Simulation summary

Within r²SCAN on HSE06 geometries, carbon on the oxygen site adjacent to gallium on the indium site in c-indium sesquioxide (charge +3, spin 1/2, on the In site with 6 O at a mean 2.19 Å, about C1 symmetry, nucleus: In with 5 O at 2.08 to 2.19 Å, 4.11 Å from the atom with the most spin) (remark: probably depends on the cell's size) is found to have a quadrupole coupling eQVzz/h of ¹¹⁵In of -176 MHz and a net spin on the atom (in its Voronoi cell) of 0.062 electrons.